1. Cd2Sn2AsP3 (C2): r²SCAN+rVV10 lattice thermal conductivity along a at 300 K by the Boltzmann equation in r2SCAN 12.41 W/(m K), lattice thermal conductivity along b at 300 K by the Boltzmann equation in r2SCAN 11.12 W/(m K), lattice thermal conductivity along c at 300 K by the Boltzmann equation in r2SCAN 12.29 W/(m K), free path beyond which half of the heat is carried at 300 K by the Boltzmann equation in r2SCAN 328.6 nm, mean lattice thermal conductivity with one isotope of each element at 300 K by the Boltzmann equation in r2SCAN 12.31 W/(m K), share of the heat-carrying phonons' scattering that is by four-phonon collisions at 300 K by the Boltzmann equation in r2SCAN 17.3 %